DFT results

compound & symmetry & case & theory & remark & result \\
\hline
VF3 & R-3c & - & DFT-LDA & - & calculated band gap 0.00 eV \\
Y$_{2}$GeSiO$_{7}$ & Cm, no. 8 & - & r2SCAN meta-GGA & doubtful & hole effective mass (harmonic mean over directions) 3.109 m0 \\
Au$_{4}$In$_{7}$Sb & R3m, no. 160 & - & SevenNet-0 (machine-learned potential) & - & Hill-averaged shear modulus G$_{H}$ 6.01 GPa; Young's modulus (Voigt–Reuss–Hill average) 17.30 GPa; single-crystal elastic constant C11 55.52 GPa; single-crystal elastic constant C12 41.41 GPa; single-crystal elastic constant C13 42.92 GPa; single-crystal elastic constant C33 56.58 GPa \\
SrY2Si2 & P4mm & -2% uniaxial strain along [001] & SevenNet-0 (machine-learned potential) & doubtful: it relaxed to a cell whose proportions differ from the given one's by over 8% & average volume per atom 35.9 Å³ per atom \\